Calculated properties

We ran vdW-DF-cx on monoclinic KNaCr2Se4 [C2/m] (FM spin arrangement) and found that its volume is 22.0 Å³/atom.
We ran GFN1-xTB (tight binding) on cubic In4AsN3 [P-43m] (uniaxial strain ∥ [111]: +1.5%) and found that its volume is 19.5 Å³/atom.